{"compound": "AlH2I adsorbed on Mo(110)", "method": "optB88-vdW//rev-vdW-DF2", "remark": "the same calculation in rev-vdW-DF2 missed its lab check on binding energies; a bond is so stretched that an adsorbate may be little more than its pieces", "harmonic free energy of adsorption at 10 Pa (200 °C) [eV]": -2.34, "harmonic free energy of adsorption at 10 Pa (300 °C) [eV]": -2.08, "harmonic free energy of adsorption at 10 Pa (400 °C) [eV]": -1.83}
{"compound": "SiH₃Br on Si-terminated tetragonal MoSi₂(112)", "method": "r²SCAN+rVV10//rev-vdW-DF2", "remark": "the same calculation in rev-vdW-DF2 missed its lab check on binding energies", "harmonic free energy of adsorption at 10 Pa (200 °C) [eV]": 0.71, "harmonic free energy of adsorption at 10 Pa (300 °C) [eV]": 0.93, "harmonic free energy of adsorption at 10 Pa (400 °C) [eV]": 1.15}